First-principles data

## B2 Ba2 Cd1 O6 in C2/m
r²SCANh results
theoretical least direct gap: 4.89 eV
density: 5.61 g/cm³
energy above competing phases: -30 meV/atom

## K2Pd3Se4 in Fmmm, no spin
r²SCAN+rVV10 results
theoretical least direct gap: 0.90 eV

## terbium oxytelluride in I4/mmm
HSE06 results
remark: 4f levels left out
theoretical least direct gap: 3.03 eV

## CsCl-type cesium iodide
PBE results
theoretical least direct gap: 3.78 eV
measured: band gap = 6.3 eV (B2 (CsCl-type))